Calculations on tantalum tungsten nitride (TaWN) (#129) with PET-OMat-S (machine-learned potential) yield a formation energy of -0.72 eV/atom.